β-Si3N4(0001) slab with 6.0 NH2 and 6.0 NH surface sites per nm², reaction Ga-N-H* + SiH2Cl2 → Ga-N-SiH2Cl* + HCl (next cycle's ligand exchange; following N-H* + GaMe3 → N-GaMe2* + CH4 and then N-GaMe2* + NH3 → N-GaMe(NH2)* + CH4 and then N-GaMe(NH2)* + NH3 → N-Ga(NH2)2* + CH4; the grafted Ga is bonded to one N and one NH2 of the surface), cell area 1.50 nm² by transition-state theory on RPBE//r²SCAN+rVV10 (remark: r2SCAN+rVV10 missed its lab check on barriers; a higher saddle may lie on the way; the products lie above the transition state) → log_10 r for barrier crossing from the gas phase (r in s⁻¹ per unoccupied site, p = 1 Torr, T = 300 °C) -1.6, log_10 r for barrier crossing from the gas phase (r in s⁻¹ per unoccupied site, p = 1 Torr, T = 400 °C) -1.2, log10 k for the surface reaction of the adsorbed reactant (k in s⁻¹, 100 °C) 2.3, log10 k for the surface reaction of the adsorbed reactant (k in s⁻¹, 200 °C) 4.6, log10 k for the surface reaction of the adsorbed reactant (k in s⁻¹, 300 °C) 6.1, log10 k for the surface reaction of the adsorbed reactant (k in s⁻¹, 400 °C) 7.2
3C-SiC (space group F-43m), Pt substitutional on C, q = +2 by HSE06 (partly with r²SCAN force constants) + T-matrix (remark: not checked against measurements; the defect's scattering is probably a little low; a charged defect's resonance can depend on the cell's size; from a small supercell, whose images affect the defect strongly) → lowest phonon resonance frequency (sharp or broad resonance) in the scattering phase shifts 2.5 THz